First-principles data

At the DFT-r2SCAN level, a SrMnSb2(101) slab (P4/nmm) (4.1 Å thick layer) (remark: not the ground state) shows an electron work function of 3.95 eV.
According to r2SCAN+D3(BJ), a free-standing 2D crystal of Hf2ZrNbS8 (Pm) (2-layer slab) has an electron work function of 5.52 eV.
At the DFT-r2SCAN level, an IrBiSe(010) slab (P21/c) (9.5 Å thick layer) shows an electron work function of 4.59 eV.
According to DFT-HSE06, an IrSiTe(001) slab (P21/c) (14.5 Å thick layer) (remark: doubtful) has an electron work function of 4.61 eV.